Task: estimate the r2SCAN meta-GGA result for the (11-23) Mn<sub>3</sub>SiB surface [P-6m2, #187].
Answer: surface energy γ 1.70 J/m^2

Q: What does r2SCAN+rVV10 give for the (211) Al<sub>2</sub>SiTe surface [I-42d, #122]?
A: The surface energy γ is 0.89 J/m^2.